The O atom (of those within 4 Å) whose 1s level changes most at an O vacancy (charge +2) in a-InGaZnO4 (low density, 5.24 g/cc) was studied in r²SCAN with a full core hole (remark: such values missed their lab check; a learned potential made the glass; most sites include a lasting rearrangement of the glass), where its average oxygen K-edge X-ray absorption threshold of 16 sites, taken where the cross section reaches 0.25 Mb with 1 eV broadening and calibration against the measured peak of ZnO equals 531.70 eV, its O K-edge XANES onset energy (minimum across 16 sites, 0.25 Mb cross-section criterion, 1 eV broadening, energy scale aligned with the measured ZnO peak) equals 530.68 eV, its max E_onset of the O K edge (16 sites, σ_abs = 0.25 Mb, broadening 1 eV, aligned to exp. ZnO peak) equals 532.52 eV, its 1σ dispersion in the onset position of the oxygen K absorption edge over 16 sites equals 0.57 eV, its centre of gravity of the oxygen K-edge absorption spectrum over 528–548 eV, with 1 eV broadening and calibration to the measured peak of ZnO, averaged across 16 sites equals 538.45 eV and its center of gravity of the O K-edge absorption spectrum between 528 and 548 eV (broadened by 1 eV, calibrated against the measured peak of ZnO, lowest of 16 sites) equals 538.12 eV.
Within r²SCAN with half a core hole, an O atom (neighbours Ga at 1.85 Å (which has 4 O), Ga at 1.96 Å (5 O), Zn at 2.08 Å (5 O), In at 2.19 Å (5 O)) in non-crystalline In–Ga–Zn oxide with [In]:[Ga]:[Zn] = 1:2:1 (defect-free, quenched sample 2, 1 eV broadening, energy scale calibrated to ZnO's measured peak) (remark: such values missed their lab check; a learned potential made the glass) is found to have an onset energy of the oxygen K-edge NEXAFS spectrum at the 0.25 Mb level of 532.59 eV, a center of mass of the O K-edge XAS spectrum between 528 and 548 eV of 539.36 eV, an O K-edge XANES peak energy (peak 1 of 3) of 535.5 eV, an O K-edge absorption peak energy (2nd of 3 peaks) of 537.3 eV and an O K-edge absorption peak energy (3rd of 3 peaks) of 541.9 eV.
Within r²SCAN with a full core hole, an O atom (neighbours Zn at 1.97 Å (which has 4 O), Zn at 2.06 Å (4 O), In at 2.13 Å (6 O), In at 2.14 Å (6 O)) in non-crystalline In–Ga–Zn oxide with [In]:[Ga]:[Zn] = 4:1:1 (defect-free, quenched sample 3, 1 eV broadening, energy scale calibrated to ZnO's measured peak) (remark: such values missed their lab check; a learned potential made the glass) is found to have an onset energy of the oxygen K-edge NEXAFS spectrum at the 0.25 Mb level of 531.81 eV, a center of mass of the O K-edge XAS spectrum between 528 and 548 eV of 538.59 eV, an O K-edge XANES peak energy (peak 1 of 4) of 533.8 eV, an O K-edge absorption peak energy (2nd of 4 peaks) of 536.9 eV, an O K-edge absorption peak energy (3rd of 4 peaks) of 539.2 eV and an oxygen K-edge absorption peak energy (4th of 4 peaks) of 546.2 eV.
An O atom (neighbours Zn at 2.01 Å (which has 4 O), In at 2.07 Å (4 O), In at 2.20 Å (6 O); 2.69 Å from the defect) at an O vacancy (charge +2; the missing O was bonded to 2 In and 2 Zn; nearest metals Zn at 2.1 Å, In at 2.3 Å, In at 2.5 Å, Zn at 3.0 Å and Zn at 3.1 Å) in In-Zn-O in the amorphous phase (In:Zn at. ratio 1:1) (1 eV broadening, energy scale calibrated to ZnO's measured peak) was studied in LAK with a full core hole on r²SCAN geometries (remark: such values missed their lab check; a learned potential made the glass), where its onset energy of the oxygen K-edge NEXAFS spectrum at the 0.25 Mb level equals 531.05 eV, its center of mass of the O K-edge XAS spectrum between 528 and 548 eV equals 538.03 eV, its O K-edge XANES peak energy (peak 1 of 3) equals 533.7 eV, its O K-edge absorption peak energy (2nd of 3 peaks) equals 536.6 eV and its O K-edge absorption peak energy (3rd of 3 peaks) equals 543.2 eV.
An O atom (neighbours Ga at 1.80 Å (which has 4 O), In at 2.11 Å (5 O), In at 2.17 Å (5 O); 1.6 Å from the defect) at an O vacancy (charge +2; the missing O was bonded to 2 In, 1 Ga and 1 Zn; nearest metals Zn at 2.0 Å, Ga at 2.4 Å, In at 2.4 Å, In at 2.4 Å and Zn at 3.2 Å) in non-crystalline In–Ga–Zn oxide with [In]:[Ga]:[Zn] = 2:1:2 (1 eV broadening, energy scale calibrated to ZnO's measured peak) was studied in r²SCAN with a full core hole (remark: such values missed their lab check; a learned potential made the glass; includes a lasting rearrangement of the glass), where its onset energy of the oxygen K-edge NEXAFS spectrum at the 0.25 Mb level equals 531.98 eV, its center of mass of the O K-edge XAS spectrum between 528 and 548 eV equals 538.78 eV, its O K-edge XANES peak energy (peak 1 of 4) equals 533.6 eV, its O K-edge absorption peak energy (2nd of 4 peaks) equals 535.9 eV, its O K-edge absorption peak energy (3rd of 4 peaks) equals 540.9 eV and its oxygen K-edge absorption peak energy (4th of 4 peaks) equals 546.1 eV.
Within r²SCAN with half a core hole, an O atom (neighbours Ga at 1.87 Å (which has 4 O), Zn at 1.95 Å (4 O), Zn at 2.03 Å (5 O), Zn at 2.20 Å (5 O); 3.74 Å from the defect) at an O vacancy (charge +2; the missing O was bonded to 1 In, 1 Ga and 1 Zn; nearest metals Ga at 1.9 Å, In at 2.1 Å, Zn at 2.3 Å, Zn at 3.2 Å and Zn at 3.3 Å) in amorphous In-Ga-Zn oxide (In:Ga:Zn = 1:1:4) (1 eV broadening, energy scale calibrated to ZnO's measured peak) (remark: such values missed their lab check; a learned potential made the glass; includes a lasting rearrangement of the glass) is found to have an onset energy of the oxygen K-edge NEXAFS spectrum at the 0.25 Mb level of 532.38 eV, a center of mass of the O K-edge XAS spectrum between 528 and 548 eV of 539.13 eV, an O K-edge XANES peak energy (peak 1 of 2) of 534.7 eV and an O K-edge absorption peak energy (2nd of 2 peaks) of 544.6 eV.
An O atom (of a hydroxyl; neighbours In at 2.10 Å (which has 6 O), In at 2.20 Å (6 O), In at 2.27 Å (6 O); H at 1.037 Å; 1.04 Å from the defect) at interstitial H (charge +1; as a hydroxyl; nearest metals In at 2.5 Å, In at 2.6 Å, In at 2.8 Å, In at 2.9 Å and In at 2.9 Å) in non-crystalline In–Ga–Zn oxide with [In]:[Ga]:[Zn] = 10:1:1 (1 eV broadening, energy scale calibrated to ZnO's measured peak) was studied in r²SCAN with a full core hole (remark: such values missed their lab check; a learned potential made the glass; the structure isn't a minimum in HSE06; includes a lasting rearrangement of the glass), where its onset energy of the oxygen K-edge NEXAFS spectrum at the 0.25 Mb level equals 532.98 eV, its center of mass of the O K-edge XAS spectrum between 528 and 548 eV equals 539.77 eV, its O K-edge XANES peak energy (peak 1 of 2) equals 534.1 eV and its O K-edge absorption peak energy (2nd of 2 peaks) equals 540.5 eV.
An O atom (neighbours Zn at 1.83 Å (which has 4 O), Zn at 1.91 Å (4 O), Zn at 1.92 Å (4 O)) in non-crystalline In–Ga–Zn oxide with [In]:[Ga]:[Zn] = 1:1:2 (defect-free, quenched sample 1, 1 eV broadening, energy scale calibrated to ZnO's measured peak) was studied in r²SCAN with half a core hole (remark: such values missed their lab check; a learned potential made the glass), where its onset energy of the oxygen K-edge NEXAFS spectrum at the 0.25 Mb level equals 531.47 eV, its center of mass of the O K-edge XAS spectrum between 528 and 548 eV equals 538.82 eV, its O K-edge XANES peak energy (peak 1 of 5) equals 533.7 eV, its O K-edge absorption peak energy (2nd of 5 peaks) equals 536.0 eV, its O K-edge absorption peak energy (3rd of 5 peaks) equals 537.5 eV and its oxygen K-edge absorption peak energy (4th of 5 peaks) equals 539.3 eV.
Within LAK with a full core hole on r²SCAN geometries, an O atom (neighbours In at 2.11 Å (which has 6 O), In at 2.17 Å (6 O), In at 2.19 Å (5 O), Zn at 2.23 Å (5 O)) in non-crystalline In–Ga–Zn oxide with [In]:[Ga]:[Zn] = 3:1:2 (defect-free, quenched sample 3, 1 eV broadening, energy scale calibrated to ZnO's measured peak) (remark: such values missed their lab check; a learned potential made the glass) is found to have an onset energy of the oxygen K-edge NEXAFS spectrum at the 0.25 Mb level of 531.24 eV, a center of mass of the O K-edge XAS spectrum between 528 and 548 eV of 538.23 eV, an O K-edge XANES peak energy (peak 1 of 4) of 533.3 eV, an O K-edge absorption peak energy (2nd of 4 peaks) of 535.6 eV, an O K-edge absorption peak energy (3rd of 4 peaks) of 537.7 eV and an oxygen K-edge absorption peak energy (4th of 4 peaks) of 540.5 eV.
Within r²SCAN with a full core hole, an O atom (neighbours In at 2.09 Å (which has 5 O), In at 2.19 Å (6 O), In at 2.37 Å (6 O), In at 2.45 Å (6 O)) in non-crystalline In–Ga–Zn oxide with [In]:[Ga]:[Zn] = 5:1:6 (defect-free, quenched sample 3, 1 eV broadening, energy scale calibrated to ZnO's measured peak) (remark: such values missed their lab check; a learned potential made the glass) is found to have an onset energy of the oxygen K-edge NEXAFS spectrum at the 0.25 Mb level of 531.11 eV, a center of mass of the O K-edge XAS spectrum between 528 and 548 eV of 537.90 eV, an O K-edge XANES peak energy (peak 1 of 2) of 532.5 eV and an O K-edge absorption peak energy (2nd of 2 peaks) of 537.9 eV.
Within LAK with a full core hole on r²SCAN geometries, an O atom (neighbours In at 2.06 Å (which has 6 O), In at 2.15 Å (5 O), In at 2.19 Å (5 O)) in amorphous In-Ga-Zn oxide (In:Ga:Zn = 3:1:1) (defect-free, quenched sample 2, 1 eV broadening, energy scale calibrated to ZnO's measured peak) (remark: such values missed their lab check; a learned potential made the glass) is found to have an onset energy of the oxygen K-edge NEXAFS spectrum at the 0.25 Mb level of 530.67 eV, a center of mass of the O K-edge XAS spectrum between 528 and 548 eV of 538.28 eV, an O K-edge XANES peak energy (peak 1 of 4) of 532.1 eV, an O K-edge absorption peak energy (2nd of 4 peaks) of 538.5 eV, an O K-edge absorption peak energy (3rd of 4 peaks) of 542.1 eV and an oxygen K-edge absorption peak energy (4th of 4 peaks) of 544.9 eV.
An O atom (neighbours Zn at 1.98 Å (which has 4 O), In at 2.12 Å (5 O), In at 2.17 Å (5 O), In at 2.26 Å (6 O)) in non-crystalline In–Ga–Zn oxide with [In]:[Ga]:[Zn] = 5:1:3 (defect-free, quenched sample 4, 1 eV broadening, energy scale calibrated to ZnO's measured peak) was studied in r²SCAN with a full core hole (remark: such values missed their lab check; a learned potential made the glass), where its onset energy of the oxygen K-edge NEXAFS spectrum at the 0.25 Mb level equals 531.94 eV, its center of mass of the O K-edge XAS spectrum between 528 and 548 eV equals 538.20 eV, its O K-edge XANES peak energy (peak 1 of 3) equals 534.2 eV, its O K-edge absorption peak energy (2nd of 3 peaks) equals 538.6 eV and its O K-edge absorption peak energy (3rd of 3 peaks) equals 540.5 eV.